PBEsol predicts that Gd-substituted wurtzite AlN (41.7% cation-site substitution) (stress-free, Al28Gd20N48 SQS supercell, one configuration, monodomain) (remark: the same calculation in r2SCAN+rVV10 missed its lab check) has a piezoelectric charge constant d33 of 22.1 pm/V, a piezoelectric charge constant d31 of -10.1 pm/V, a piezoelectric charge constant d15 of -7.6 pm/V and an effective d33,f of a film clamped by its substrate, along c of 10.15 pm/V.

PBEsol gives In-substituted wurtzite Al0.67Sc0.33N (2.08% cation-site substitution) (stress-free, Al31Sc16InN48 SQS supercell, one configuration, monodomain) (remark: the same calculation in r2SCAN+rVV10 missed its lab check) a piezoelectric charge constant d33 of 29.0 pm/V, a piezoelectric charge constant d31 of -10.5 pm/V, a piezoelectric charge constant d15 of -2.7 pm/V and an effective d33,f of a film clamped by its substrate, along c of 14.21 pm/V.

r2SCAN gives Li-In co-doped wurtzite ZnO with 25% Li and 25% In on the cation sites (stress-free, Zn24Li12In12O48 SQS supercell, one configuration, monodomain) (remark: the same calculation in r2SCAN+rVV10 missed its lab check) a piezoelectric charge constant d33 of 44.3 pm/V, a piezoelectric charge constant d31 of -17.7 pm/V, a piezoelectric charge constant d15 of -14.0 pm/V and an effective d33,f of a film clamped by its substrate, along c of 17.89 pm/V.

r2SCAN predicts that wurtzite Ga0.75Sc0.25N with In on 4.17% of the cation sites (stress-free, one quasi-random Ga34Sc12In2N48 cell, single domain) (remark: the same calculation in r2SCAN+rVV10 missed its lab check) has a piezoelectric charge constant d33 of 8.5 pm/V, a piezoelectric charge constant d31 of -3.4 pm/V, a piezoelectric charge constant d15 of -3.3 pm/V and an effective d33,f of a film clamped by its substrate, along c of 5.43 pm/V.

HSE06 gives Ca-Hf co-doped wurtzite AlN with 25% Ca and 25% Hf on the cation sites (stress-free, Al24Ca12Hf12N48 SQS supercell, one configuration, monodomain) (remark: the same calculation in r2SCAN+rVV10 missed its lab check) a piezoelectric charge constant d33 of 35.4 pm/V, a piezoelectric charge constant d31 of -12.2 pm/V, a piezoelectric charge constant d15 of -3.3 pm/V and an effective d33,f of a film clamped by its substrate, along c of 17.52 pm/V.

r2SCAN+rVV10 predicts that B-Lu co-doped wurtzite AlN with 16.7% B and 16.7% Lu on the cation sites (stress-free, Al32B8Lu8N48 SQS supercell, one configuration, monodomain) (remark: this method missed its lab check) has a piezoelectric charge constant d33 of 9.4 pm/V, a piezoelectric charge constant d31 of -3.9 pm/V, a piezoelectric charge constant d15 of -2.3 pm/V and an effective d33,f of a film clamped by its substrate, along c of 5.98 pm/V.

PBEsol predicts that HfO2:Mg (Pca2₁, 6.25% cation-site substitution, 3.12% of O sites vacant for charge balance) (no applied stress, random alloy modelled by one Hf30Mg2O62 SQS, single-domain, axis convention: 1 the longest axis, 3 parallel to P on the fluorite-referenced branch) (remark: not checked against measurements) has a piezoelectric charge constant d33 of -1.1 pm/V, a piezoelectric charge constant d31 of -1.3 pm/V, a piezoelectric charge constant d32 of -1.9 pm/V, a piezoelectric charge constant d15 of -0.3 pm/V, a piezoelectric charge constant d24 of 8.6 pm/V and an effective d33,f of a film clamped by its substrate, along c of -2.13 pm/V.

HSE06 gives wurtzite GaN with Mg on 16.7% of the cation sites and Hf on 16.7% of the cation sites (stress-free, one quasi-random Ga32Mg8Hf8N48 cell, single domain) (remark: the same calculation in r2SCAN+rVV10 missed its lab check) a piezoelectric charge constant d33 of 9.8 pm/V, a piezoelectric charge constant d31 of -3.7 pm/V, a piezoelectric charge constant d15 of -3.1 pm/V and an effective d33,f of a film clamped by its substrate, along c of 6.52 pm/V.

LDA predicts that wurtzite Al0.67Sc0.33N with silicon substituted on 6.25% of cation sites and a compensating cation-vacancy concentration of 2.08% of cation sites (stress-free, Al28Sc16Si3N48 SQS supercell, one configuration, monodomain) (remark: the same calculation in r2SCAN+rVV10 missed its lab check) has a piezoelectric charge constant d33 of 28.7 pm/V, a piezoelectric charge constant d31 of -9.8 pm/V, a piezoelectric charge constant d15 of -3.5 pm/V and an effective d33,f of a film clamped by its substrate, along c of 14.69 pm/V.

PBEsol predicts that Nd-substituted wurtzite AlN (25% cation-site substitution) (stress-free, Al36Nd12N48 SQS supercell, one configuration, monodomain) (remark: the same calculation in r2SCAN+rVV10 missed its lab check) has a piezoelectric charge constant d33 of 10.1 pm/V, a piezoelectric charge constant d31 of -5.0 pm/V, a piezoelectric charge constant d15 of -8.3 pm/V and an effective d33,f of a film clamped by its substrate, along c of 6.05 pm/V.

PBEsol gives HfO2 (Pca2₁) doped with Te at 3.12% of the cation sublattice (no applied stress, random alloy modelled by one Hf31TeO64 SQS, single-domain, axis convention: 1 the longest axis, 3 parallel to P on the fluorite-referenced branch) (remark: not checked against measurements) a piezoelectric charge constant d33 of -1.7 pm/V, a piezoelectric charge constant d31 of -2.9 pm/V, a piezoelectric charge constant d32 of -1.8 pm/V, a piezoelectric charge constant d15 of -2.7 pm/V, a piezoelectric charge constant d24 of 7.1 pm/V and an effective d33,f of a film clamped by its substrate, along c of -3.17 pm/V.

HSE06 gives wurtzite AlN with 16.7% Y on the cation sublattice, the Y atoms filling neighboring basal planes in turn (monodomain state, Al40Y8N48 cell at its equilibrium lattice parameters) (remark: the same calculation in r2SCAN+rVV10 missed its lab check) a piezoelectric charge constant d33 of 6.4 pm/V, a piezoelectric charge constant d31 of -2.7 pm/V, a piezoelectric charge constant d15 of -10.9 pm/V and an effective d33,f of a film clamped by its substrate, along c of 4.33 pm/V.

HSE06 predicts that Mg-Si co-doped wurtzite Al0.75Sc0.25N with 8.33% Mg and 8.33% Si on the cation sites (stress-free, Al28Sc12Si4Mg4N48 SQS supercell, one configuration, monodomain) (remark: the same calculation in r2SCAN+rVV10 missed its lab check) has a piezoelectric charge constant d33 of 15.6 pm/V, a piezoelectric charge constant d31 of -5.7 pm/V, a piezoelectric charge constant d15 of -2.7 pm/V and an effective d33,f of a film clamped by its substrate, along c of 9.59 pm/V.

r2SCAN+rVV10 gives HfO2:Y (Pca2₁, 6.25% cation-site substitution, 1.56% of O sites vacant for charge balance) (no applied stress, random alloy modelled by one Hf30Y2O63 SQS, single-domain, axis convention: 1 the longest axis, 3 parallel to P on the fluorite-referenced branch) (remark: not checked against measurements) a piezoelectric charge constant d33 of -2.2 pm/V, a piezoelectric charge constant d31 of -2.0 pm/V, a piezoelectric charge constant d32 of -2.0 pm/V, a piezoelectric charge constant d15 of -2.2 pm/V, a piezoelectric charge constant d24 of 6.6 pm/V and an effective d33,f of a film clamped by its substrate, along c of -3.44 pm/V.

PBEsol predicts that Y-substituted wurtzite GaN (16.7% cation-site substitution) (stress-free, Ga40Y8N48 SQS supercell, one configuration, monodomain) (remark: the same calculation in r2SCAN+rVV10 missed its lab check) has a piezoelectric charge constant d33 of 8.0 pm/V, a piezoelectric charge constant d31 of -3.6 pm/V, a piezoelectric charge constant d15 of -4.7 pm/V and an effective d33,f of a film clamped by its substrate, along c of 5.05 pm/V.

PBEsol gives HfO2:(Sc,Nb) in the polar Pca2₁ phase, on 12.5% and 12.5% of cation sites respectively (no applied stress, random alloy modelled by one Hf24Sc4Nb4O64 SQS, single-domain, axis convention: 1 the longest axis, 3 parallel to P on the fluorite-referenced branch) (remark: not checked against measurements) a piezoelectric charge constant d33 of -1.8 pm/V, a piezoelectric charge constant d31 of -4.2 pm/V, a piezoelectric charge constant d32 of -2.2 pm/V, a piezoelectric charge constant d15 of -4.0 pm/V, a piezoelectric charge constant d24 of 8.5 pm/V and an effective d33,f of a film clamped by its substrate, along c of -3.63 pm/V.

PBEsol gives In-substituted wurtzite GaN (33.3% cation-site substitution) (stress-free, Ga32In16N48 SQS supercell, one configuration, monodomain) (remark: the same calculation in r2SCAN+rVV10 missed its lab check) a piezoelectric charge constant d33 of 4.2 pm/V, a piezoelectric charge constant d31 of -2.2 pm/V, a piezoelectric charge constant d15 of -4.7 pm/V and an effective d33,f of a film clamped by its substrate, along c of 2.93 pm/V.

PBEsol gives Hf0.75Zr0.25O2:Sr (Pca2₁, 6.25% cation-site substitution, 3.12% of O sites vacant for charge balance) (no applied stress, random alloy modelled by one Hf23Zr7Sr2O62 SQS, single-domain, axis convention: 1 the longest axis, 3 parallel to P on the fluorite-referenced branch) (remark: not checked against measurements) a piezoelectric charge constant d33 of -2.3 pm/V, a piezoelectric charge constant d31 of -1.4 pm/V, a piezoelectric charge constant d32 of -3.5 pm/V, a piezoelectric charge constant d15 of -3.4 pm/V, a piezoelectric charge constant d24 of 6.4 pm/V and an effective d33,f of a film clamped by its substrate, along c of -3.94 pm/V.

PBEsol predicts that Li-Hf co-doped wurtzite GaN with 8.33% Li and 16.7% Hf on the cation sites (stress-free, Ga36Hf8Li4N48 SQS supercell, one configuration, monodomain) (remark: the same calculation in r2SCAN+rVV10 missed its lab check) has a piezoelectric charge constant d33 of 9.4 pm/V, a piezoelectric charge constant d31 of -3.5 pm/V, a piezoelectric charge constant d15 of -3.9 pm/V and an effective d33,f of a film clamped by its substrate, along c of 6.45 pm/V.

HSE06 gives wurtzite Al0.75Sc0.25N with Zn on 2.08% of the cation sites and O on 2.08% of the anion sites (stress-free, Al35Sc12ZnN47O SQS supercell, one configuration, monodomain) (remark: the same calculation in r2SCAN+rVV10 missed its lab check) a piezoelectric charge constant d33 of 15.1 pm/V, a piezoelectric charge constant d31 of -5.6 pm/V, a piezoelectric charge constant d15 of -2.7 pm/V and an effective d33,f of a film clamped by its substrate, along c of 9.18 pm/V.

PBEsol predicts that wurtzite AlN with a La cation site fraction of 8.33% and every dopant column along c fully occupied (monodomain state, Al44La4N48 cell at its equilibrium lattice parameters) (remark: the same calculation in r2SCAN+rVV10 missed its lab check) has a piezoelectric charge constant d33 of 4.3 pm/V, a piezoelectric charge constant d31 of -2.1 pm/V, a piezoelectric charge constant d15 of -5.8 pm/V and an effective d33,f of a film clamped by its substrate, along c of 3.16 pm/V.

PBEsol predicts that ZrO2 (Pca2₁) doped with C at 6.25% of the cation sublattice (no applied stress, random alloy modelled by one Zr30C2O64 SQS, single-domain, axis convention: 1 the longest axis, 3 parallel to P on the fluorite-referenced branch) (remark: not checked against measurements) has a piezoelectric charge constant d33 of -0.6 pm/V, a piezoelectric charge constant d31 of -2.5 pm/V, a piezoelectric charge constant d32 of -2.5 pm/V, a piezoelectric charge constant d15 of -2.8 pm/V, a piezoelectric charge constant d24 of 8.7 pm/V and an effective d33,f of a film clamped by its substrate, along c of -2.28 pm/V.

r2SCAN+rVV10 predicts that polar orthorhombic (Pca21) HfO2 with Sn on 3.12% of the cation sites and uncompensated vacancies on 3.12% of the O sites (stress-free, one quasi-random Hf31SnO62 cell, single domain, axis 1 the long one and 3 along the polarization as counted from fluorite) (remark: not checked against measurements) has a piezoelectric charge constant d33 of -1.7 pm/V, a piezoelectric charge constant d31 of -2.9 pm/V, a piezoelectric charge constant d32 of -2.5 pm/V, a piezoelectric charge constant d15 of -2.7 pm/V, a piezoelectric charge constant d24 of 6.1 pm/V and an effective d33,f of a film clamped by its substrate, along c of -3.32 pm/V.

r2SCAN+rVV10 gives Sc-substituted wurtzite GaN (45.8% cation-site substitution) (stress-free, Ga26Sc22N48 SQS supercell, one configuration, monodomain) (remark: this method missed its lab check) a piezoelectric charge constant d33 of 26.2 pm/V, a piezoelectric charge constant d31 of -9.5 pm/V, a piezoelectric charge constant d15 of -2.9 pm/V and an effective d33,f of a film clamped by its substrate, along c of 12.45 pm/V.